SiH2CH3 adsorbed on Ni-terminated δ-Ni2Si(100) (axes b < a < c) precovered with 7.6 CH3 per nm², 1.05 nm² cell by rev-vdW-DF2 (remark: the surface itself rearranges; the layer rearranges into a higher form than its reference, and a lower one may exist; the search may have missed a lower arrangement of the layer) => net Bader charge on the adsorbate 0.13 e, work function change on adsorption 0.02 eV, highest harmonic wavenumber of the adsorbate 3078 cm-1
gaseous GaH2(OEt), name: ethoxodihydridogallium by binary-encounter-Bethe (BEB) theory on Hartree-Fock orbitals with an ωB97M-V threshold (remark: not checked against measurements) => electron-impact ionization rate coefficient (Maxwellian electrons, kT = 2 eV) 1.8e-16 m³/s, electron-impact ionization rate coefficient (Maxwellian electrons, kT = 3 eV) 1.6e-15 m³/s
formation of Si(CH3)3* and H* from SiH(CH3)3* on the Mo(110) slab with Cp preadsorbed at a surface density of 2.3 nm⁻², 1.75 nm² of surface per periodic cell by harmonic transition-state theory on optB88-vdW//rev-vdW-DF2 (remark: the same calculation in rev-vdW-DF2 missed its lab check on clean surfaces' barriers; any barrier to entering the layer is left out; may be too fast, as any rise to the separated fragments isn't counted) => log10 of the reaction probability per collision from the gas (300 °C, if the layer doesn't block it) 0.0
NaCl-type ZnO with Al on 12.5% of cation sites, compensated by 6.25% cation-site vacancies, 0 GPa, Zn39Al6O48 quasirandom supercell, single configuration by DFT (PBEsol) => lattice constant a 4.229 Å
α-aluminium oxide (R-3c), complex formed by Ga substituting for Al and interstitial O (Ga_Al–O_i), charge +1, C1 symmetry, atom: the defect's O, with 1 O and 1 Al as neighbours by DFT (r2SCAN) => bond angle O-O-Al 106 degrees
amorphous Ga-Zn mixed oxide with a molar Ga-to-Zn ratio of 1:1, Ga atom (with a share of the trapped electrons; neighbours O at 1.94, 1.95, 2.03 and 2.05 Å; nearest metal Ga at 2.47 Å; 2.64 Å from the defect) at interstitial H (charge -1; as a hydroxyl; nearest metals Zn at 2.4 Å, Zn at 2.5 Å, Ga at 2.6 Å, Zn at 2.7 Å and Ga at 2.9 Å) by LAK on r²SCAN geometries (remark: such values missed their lab check; a learned potential made the glass; metals trap two of the electrons) => quadrupole coupling C_Q of ⁷¹Ga -28.8 MHz, field-gradient asymmetry η 0.60
TS3 (Zr(OH)3-OZr(OH)3 + HF, Zr–O cleavage path, ZrO2 cluster model, aq.), 2 further explicit waters, etchant at 1 mol/L, a path on which the metal first binds the new group; at this point: Zr-O breaks by ωB97M-V/SMD//B3LYP-D4 => Zr-O Wiberg bond order (bond to the leaving group) 0.04, intrinsic atomic orbital charge on the central Zr 1.83 e, intrinsic atomic orbital charge on the leaving O -0.86 e
amorphous In-Zn mixed oxide with a molar In-to-Zn ratio of 2:1, O atom (bonded to 2 In and 1 Zn at 1.86 to 2.09 Å), defect-free, melt-quenched sample 7 by HSE06 on r²SCAN geometries (remark: such values missed their lab check; a learned potential made the glass) => quadrupole coupling C_Q of ¹⁷O 4.99 MHz